Simulation summary

r2SCAN predicts that Au$_{4}$ZnGe(010) in Fddd, #70 (11.3 Å slab) has an E$_{vac}$ − E$_{F}$ of 4.95 eV.
optB88-vdW predicts that a neutral vanadium vacancy defect ($\mathrm{Va_{V}}$) (site 1 of 2) in MgV$_{2}$HfO$_{6}$ in R3, #146 (40-site supercell, all Δμ = 0 relative to the elemental phases) (remark: doubtful: it includes the strain energy of another functional's geometry) has a formation energy of 2.20 eV.
r2SCAN gives Ca substituting for Ba (next to 12 Ag and 6 Au) in Ba2Au5Ag5 in Pmmm (1 in 4) a cell parameter a of 4.628 angstrom, a lattice parameter b of 5.684 angstrom, a lattice parameter c of 10.02 angstrom, a mean dopant–neighbour distance over the 18 closest atoms of 3.504 angstrom and a volume change per atom of -2.138 %.
PBEsol gives Zr on the Hf site ($\mathrm{Zr_{Hf}}$) in HfTiCu$_{3}$ in P4/nmm, #129 (1 in every 8 substituted) a density of states within about 0.4 eV of the Fermi energy of 0.511 states/eV per atom.
EV93 gives the (10-10) surface of PtAs in P63/mmc (6.7 Å film) a theoretical band gap of 0.00 eV.
r2SCAN gives Ga$_{2}$Sc$_{3}$InN$_{6}$ in P1, #1 an atomic volume of 13.6 Å³/atom.
PBEsol gives a neutral Ga vacancy defect ($\mathrm{v_{Ga}}$) in Mg$_{3}$Pt$_{2}$PdGa$_{3}$ in P31m, #157 (27-site supercell, all Δμ = 0 relative to the elemental phases) a formation energy of 1.54 eV.
LDA predicts that an atomically thin sheet of SiTe in Cmc2$_{1}$, #36 (layer count 3) has a CBM depth below vacuum of 4.29 eV.
PET-OMat-S (machine-learned potential) gives IrCoNi$_{2}$Al$_{4}$ in I4mm, #107 a formation energy per atom of -0.69 eV atom⁻¹.
r2SCAN predicts that Y6GaBi2 in P-62m has a density of states within about 0.4 eV of the Fermi energy of 1.246 states/eV per atom.
r2SCAN gives Tl on the In site ($\mathrm{Tl_{In}}$) (2-fold site) in IrIn$_{3}$ in P4$_{2}$/mnm, #136 (1 in every 24 substituted) a density of states within about 0.4 eV of the Fermi energy of 0.289 states/eV per atom.
OFR2 predicts that Ti$_{4}$Al$_{5}$(110) in I4/mmm, #139 (12.2 Å slab) has an E$_{vac}$ − E$_{F}$ of 4.36 eV.
HSE06 predicts that a neutral Mg-on-Pd antisite (12-fold site) in MgPd5Ga in P4/mmm (28-atom cell) has a density of states within about 0.4 eV of the Fermi energy of 0.249 states/eV per atom.
TM gives Sc$_{3}$N$_{2}$ in R-3m, #166 a density of states within about 0.4 eV of the Fermi energy of 0.576 states/eV per atom.
PBEsol gives a neutral interstitial H atom ($\mathrm{H_{i}}$) in Ga$_{9}$NAs$_{8}$ in P31m, #157 (36-site supercell, all Δμ = 0 relative to the elemental phases) a formation energy of 0.43 eV.
r2SCAN gives Ag$_{2}$In$_{3}$(100) in C2/m, #12 (4.5 Å slab) a ⟨d$_{NN}$⟩ of 2.913 angstrom, a film thickness t from the outermost nuclear positions of 3.418 angstrom and a minimum atomic pair distance r$_{min}$ of 2.905 angstrom.
r2SCAN predicts that a neutral Y vacancy (site 2 of 2) in Y3AgGa12 in P4/mmm (32-atom cell) has a density of states within about 0.4 eV of the Fermi energy of 0.354 states/eV per atom.
PBEsol gives the (010) surface of Na3ErCl6 in P21/c (3.6 Å film) a surface energy γ of 0.38 J m⁻².
PBEsol gives ordered Na$_{0.25}$Li$_{0.75}$O in Cm, #8 an electron effective mass m* of 1.19 m₀.
r2SCAN predicts that Ni substituting for Ge in Cd2GeAs4 in Pnma (1 in 4) has a cell parameter a of 7.282 angstrom, a lattice parameter b of 7.476 angstrom, a lattice parameter c of 12.49 angstrom, a mean dopant–neighbour distance over the 4 closest atoms of 2.315 angstrom and a volume change per atom of -2.068 %.
r2SCAN predicts that SnSiGe2 in P-3m1 has an atomic volume of 25.1 Å³/atom.
PBEsol predicts that neutral As on the Pd site ($\mathrm{As_{Pd}}$) (12-fold site) in ZrPd$_{5}$As in P4/mmm, #123 (supercell size: 28 atoms) has a density of states within about 0.4 eV of the Fermi energy of 0.440 states/eV per atom.
r2SCAN gives Ag$_{7}$Cu(100) in Cmmm, #65 (7.8 Å slab) a theoretical band gap of 0.00 eV.
r2SCAN gives Ba$_{3}$AuGa in Fmmm, #69 a density of states within about 0.4 eV of the Fermi energy of 0.778 states/eV per atom.